Computed values

With r²SCAN, we obtain for a neutral I vacancy (V_I) in Ag2CdI4 (I-42m) (cell size N_atoms = 35) an average outward relaxation of the first-neighbor shell around the defect of 1.306 Å and a max. displacement of host atoms of 1.893 Å.
With r²SCAN, we obtain for a neutral Sc vacancy (12-fold site) in Sc2Pd2Ge3 (P21/m) (28-atom cell) an average outward relaxation of the first-neighbor shell around the defect of -0.034 Å and a max. displacement of host atoms of 0.122 Å.
Calculations on a neutral Tl-on-Zr antisite defect (Tl_Zr) in TlCdZrF7 (Cmcm) (cell size N_atoms = 40) with r²SCAN yield an average outward relaxation of the first-neighbor shell around the defect of 0.142 Å and a max. displacement of host atoms of 0.382 Å.
With r²SCAN, we obtain for a neutral Ba vacancy (V_Ba) (site 2 of 2) in Ba2SrPbSe4 (P2/m) (cell size N_atoms = 32) an average outward relaxation of the first-neighbor shell around the defect of 0.072 Å and a max. displacement of host atoms of 0.165 Å.
Calculations on a neutral V vacancy in VMo2 (Cmcm) (36-atom cell) with r²SCAN yield an average outward relaxation of the first-neighbor shell around the defect of -0.034 Å and a max. displacement of host atoms of 0.046 Å.
With PBEsol, we obtain for a neutral Mg-on-Fe antisite in MgFeRhPt (F-43m) (32-atom cell) an average outward relaxation of the first-neighbor shell around the defect of 0.059 Å and a max. displacement of host atoms of 0.067 Å.
Calculations on a neutral As vacancy (V_As) (site 4 of 4) in ordered In0.875Ga0.125As (Cmm2) (cell size N_atoms = 32) with r²SCAN yield an average outward relaxation of the first-neighbor shell around the defect of -0.167 Å and a max. displacement of host atoms of 0.674 Å.
Calculations on a neutral Bi vacancy (V_Bi) in KCu2BiCl6 (R-3) (cell size N_atoms = 40) with r²SCAN yield an average outward relaxation of the first-neighbor shell around the defect of 0.051 Å and a max. displacement of host atoms of 0.882 Å.